Computed values

| Crystal | Symmetry | Case | Method | Result |
|---|---|---|---|---|
| IrO2 | P4_2/mnm, No. 136 | (001) facet, thickness t = 8.0 Å | DFT (LDA) | work function 4.84 eV |
| MnNiAl2 | P4/mmm | (110) surface, 7.9 Å film | DFT-r2SCAN | surface energy 1.74 J/m² |
| Ge2Sb4SeSTe6 | - | sheet | CHGNet 0.3.0 (machine-learned potential) | energy of mixing from GeSb2SeTe3 and GeSb2STe3 as such sheets 1.053 meV/atom |
| In2GaP2As | Imm2, No. 44 | (010) facet, thickness t = 4.2 Å | DFT-PBE | mean distance to the nearest neighbour 2.457 Å; distance between the film's outermost nuclei 4.665 Å; shortest distance between two atoms 2.400 Å |